First-principles data

Within MACE-MPA-0 (machine-learned potential), Sn9Pb3O16 [C222] is found to have a bulk modulus of 44 GPa.

cubic perovskite SrNbO3 [Pm-3m] was studied in DFT-LDA, where its bulk modulus equals 210 GPa.

Within PET-MAD-S 1.6+D3(BJ) (machine-learned potential), Ga3PAsSb [P3m1] is found to have a bulk modulus of 64 GPa.

Y6ScGaN8 [C2/m] was studied in PET-OMat-S (machine-learned potential), where its bulk modulus equals 157 GPa.

TaW2MoN4 [Amm2] was studied in PET-OMat-S (machine-learned potential), where its bulk modulus equals 360 GPa.

Within PET-OMAD-S (machine-learned potential), SnSiGe4N8 [C2/m] is found to have a bulk modulus of 224 GPa.

Ga5PAs2Sb2 [R3m] was studied in PET-OMat-S (machine-learned potential), where its bulk modulus equals 54 GPa.

Within DFT-LDA, Ag2AlGaSe4 [I-4] is found to have a bulk modulus of 67 GPa.

Al5Ga7C3 [P1] was studied in SevenNet-l3i5 (machine-learned potential), where its bulk modulus equals 54 GPa.

Fe3Pt6Ni2Ag [C2/m] was studied in EAM (force field), where its bulk modulus equals 218 GPa.

CaMg7Si4 [P-43m] was studied in MACE-MPA-0+D3(BJ) (machine-learned potential), where its bulk modulus equals 56 GPa.

In5AlGa2Te8 [C2] was studied in PET-OMat-S (machine-learned potential), where its bulk modulus equals 19 GPa.